Computed values

Q: What does r²SCAN give for MgPdSi2 (P21/m)?
A: The mean Bader atomic volume of magnesium is 6.3 Å3, the mean Bader atomic volume of palladium is 22.9 Å3 and the mean Bader atomic volume of silicon is 18.3 Å3.